monoclinic zirconia in P21/c, No. 14, complex formed by a Hf atom occupying a Zr lattice site and a Sc atom occupying a Zr lattice site by PBE0 -> metastable transition level ε(2+/+) measured from the VBM 0.61 eV, metastable transition level ε(+/0) measured from the VBM 0.62 eV